ilmenite-type zinc metagermanate
functional: GGA-PBEsol
lattice constant a: 4.987 angstrom
c lattice constant: 13.85 angstrom
D_calc: 6.215 g cm⁻³
mean nearest-neighbour distance: 1.904 angstrom
mean interatomic distance between germanium and its 6 nearest neighbouring atoms: 1.912 angstrom
measured: a = 4.957, c = 13.86 Å (ilmenite type, high-pressure phase)

L12 TaRh3 (Pm-3m), substitutional Re on the Ta site (Re_Ta), substituted fraction x = 1/8
functional: r2SCAN-L
remark: doubtful: it includes the strain energy of another functional's geometry
ΔE_sub: 2.23 eV

molybdenum diarsenide (MoAs2) (C2/m), substitutional Si on the Mo site (Si_Mo), substituted fraction x = 1/12
functional: r²SCAN
lattice constant a: 9.093 angstrom
cell length b: 3.492 angstrom
c lattice constant: 7.565 angstrom
⟨dNN⟩ (dopant site, 11-fold coordination): 2.907 angstrom
relative change in volume per atom: 1.737 %

pyrochlore Lu2Ti2O7 (Fd-3m)
functional: r²SCAN
formation energy per atom: -3.65 eV/atom

triiron silicide (Fe3Si) (P6_3/mmc)
functional: vdW-DF-C09
magnetic moment: 1.11 μB per atom
measured: Fe3Si (D0_3, Fm-3m): saturation moment per atom 1.15 μB (polycrystal, 300 K, MPMS magnetometry)

ordered AlP0.4Sb0.6 (Imm2), neutral P-on-Sb antisite (P_Sb) (site 1 of 2), 30-atom supercell
functional: HISS+SOC
calculated largest energy gap near the Fermi level: 1.338 eV
calculated gap between the highest occupied and lowest unoccupied levels: 1.338 eV

ordered Mg0.5Zn0.5Ga3 (P4/mmm), substitutional Sn on the Ga site (Sn_Ga) (next to 8 Ga, 2 Mg and 2 Zn), substituted fraction x = 1/24
functional: r²SCAN
DOS within ~0.4 eV of EF: 0.330 states/eV per atom

BaSr2ZnF8 (P2/m), neutral vacant Sr site (Va_Sr), 36-atom supercell
functional: MS0
total spin magnetic moment of the cell: 2 Bohr magnetons
maximum local spin moment: 0.166 Bohr magnetons